Simulation summary

We ran r²SCAN on Al1 As3 Ga1 In1(010) surface (No. 8) (8.2 Å thick layer) and found that its calculated band gap is 1.41 eV.
When Ge1 In1 O7 Si1 Y1 (No. 1) is calculated with MACE-MPA-0 (machine-learned potential), the shear modulus (Hill average) is 50.97 GPa, the Young's modulus (Hill average) is 134.8 GPa, the highest zone-centre vibration of the computed cell is 938.0 cm⁻¹ and the energy of mixing from YInSi2O7 and YInGe2O7 in the C2 structure is 5.153 meV/atom.
When a (110) thin film of Cu (thickness: approx. 8 Å) is calculated with GGA-PBEsol, the lattice constant a is 2.529 Å, the lattice constant b is 3.577 Å, the mean distance to the nearest neighbour is 2.453 Å and the height between the outermost atoms is 6.115 Å.
When a freestanding sheet of S2 W1 is calculated with DFT-LDA, the calculated band gap is 1.99 eV.
We ran PET-MAD-S 1.6+D3(BJ) (machine-learned potential) on a freestanding sheet of Mo2 S1 Se2 Te1 (No. 11) (N = 2 layers) and found that its cleavage energy is 0.45 J/m².
We ran MACE-MPA-0 (machine-learned potential) on Ge1 O8 Si1 Sn2 (No. 10) and found that its shear modulus (Hill average) is 113.2 GPa, its Young's modulus (Hill average) is 286.5 GPa and its highest zone-centre vibration of the computed cell is 797.1 cm⁻¹.
When a freestanding sheet of Bi2 Co1 Se4 (No. 166) (1L) is calculated with rev-vdW-DF2, the work function is 4.77 eV.
We ran GGA-PBE on a neutral vacancy on the Si sublattice (V_Si) (next to 2 Si and 2 Sn) in Ge1 Si4 Sn1 (No. 44) (30-atom host supercell) and found that its calculated gap between filled and empty levels is 0.000 eV.
We ran HSE on Ge2 S1 Te1(010) surface (No. 8) (4.0 Å thick layer) and found that its ionization potential is 5.47 eV.
We ran HSE06+D3(BJ) on In substituting for Si (In_Si) in Ge3 N8 Si3 (No. 174) (1-in-6 replacement) and found that its calculated widest gap near the Fermi level is 3.518 eV, its calculated gap between filled and empty levels is 0.000 eV and its largest spin moment on one atom is 0.198 μB.
When Cr substituting for Mo (Cr_Mo) (site 2 of 2) in Mo3 S8 W1 (No. 44) (1-in-6 replacement) is calculated with rVV10, the lattice constant a is 3.201 Å, the lattice constant b is 24.81 Å, the lattice constant c is 5.545 Å, the mean distance from the doped site to its 6 nearest neighbours is 2.357 Å and the change in volume per atom is -1.104 %.
We ran GGA-PBE on In1 N2 Sc1(110) surface (No. 123) (6.8 Å thick layer) (remark: doubtful: it includes the strain energy of another functional's geometry) and found that its surface energy is 0.82 J/m².